[optB88-vdW//rev-vdW-DF2] I transfer from adsorbed SiClI₂ to the Mo/Si-terminated tetragonal MoSi₂(110) surface to give SiClI* and I* (remark: the same calculation in rev-vdW-DF2 missed its lab check; further bonds break past the saddle; the top lies below the separated reactants or products): forward barrier Ea,fwd, referenced to the adsorbed reactant = 0.11 eV